Computed values

wurtzite gallium(III) nitride, defect pair of a Ga vacancy defect and interstitial F, spin magnetic moments of 1 and 0 μB in charge states -1 and -2, respectively
functional: DD-r²SCAN
remark: from an extrapolated curve; such barriers missed their lab check, and real ones can be far lower
hole capture barrier E$_{b}$ (classical, CCD, initial charge state q = -2): 1.42 eV

zincblende gallium(III) phosphide in F$\bar{4}$3m, P vacancy defect, spin magnetic moments of 1 and 0 μB in charge states -2 and -3, respectively
functional: DFT (r2SCAN)
remark: one charge is never the lowest (negative U); the same atoms are lower as another defect; the carrier changes its orbital on the way; from an extrapolated curve; such barriers missed their lab check, and real ones can be far lower
hole capture barrier E$_{b}$ (classical, CCD, initial charge state q = -3): 2.21 eV

zincblende cadmium telluride, Cr on the Cd site, spin magnetic moments of 4 and 5 μB in charge states 0 and -1, respectively
functional: DFT (r2SCAN)
remark: the carrier changes its orbital on the way; from an extrapolated curve; such barriers missed their lab check, and real ones can be far lower
hole capture barrier E$_{b}$ (classical, CCD, initial charge state q = -1): 1.52 eV

HfSiO$_{4}$ (hafnium orthosilicate) in I4$_{1}$/amd, Ge on the Hf site, spin magnetic moments of 1 and 0 μB in charge states +1 and 0, respectively
functional: HISS
remark: such barriers missed their lab check, and real ones can be far lower
hole capture barrier E$_{b}$ (classical, CCD, initial charge state q = 0): 0.01 eV
Marcus hole-capture barrier, q = 0: 0.02 eV

4H-silicon carbide, defect pair of Al on the Si site and Al on the Si site, Si(h)–Si(h) pair, M = 1 μB (q = -1), M = 0 μB (q = -2)
functional: DD-r²SCAN
remark: the pair isn't bound at some charges; such barriers missed their lab check, and real ones can be far lower
classical barrier for electron capture at charge state -1 (configuration-coordinate diagram): 2.21 eV
Marcus hole-capture barrier, q = -2: 0.29 eV

rocksalt magnesia, Nb on the Mg site, spin magnetic moments of 0 and 1 μB in charge states +3 and +2, respectively
functional: DFT (r2SCAN)
remark: from an extrapolated curve; such barriers missed their lab check, and real ones can be far lower
classical barrier for electron capture at charge state +3 (configuration-coordinate diagram): 1.48 eV

bixbyite indium sesquioxide, Os on the In site, 6-coordinate In site, mean In–O bond length 2.18 Å, spin-only moments 2 μB (charge +3) and 3 μB (charge +2), charge +3 in a higher-lying local minimum
functional: DFT (r2SCAN)
remark: one charge would lose its carrier to a band; the host also self-traps holes; such barriers missed their lab check, and real ones can be far lower
hole capture barrier E$_{b}$ (classical, CCD, initial charge state q = +2): 0.22 eV

low quartz (silicon dioxide), defect pair of Al on the Si site and C on the Si site, spin magnetic moments of 1 and 0 μB in charge states 0 and -1, respectively
functional: HISS
remark: the carrier changes its orbital on the way; one vibration describes it poorly; from an extrapolated curve; such barriers missed their lab check, and real ones can be far lower
hole capture barrier E$_{b}$ (classical, CCD, initial charge state q = -1): 0.01 eV